Computed values

formula, space group, case, functional, remark, lattice thermal conductivity at 300 K without isotope scattering [W m-1 K-1]
ZnInGaO4, R3m, "ordered model, averaged over directions", r2SCAN + Boltzmann transport (3- and 4-phonon scattering), "not checked against measurements; the real, disordered material conducts heat much less well", 25.3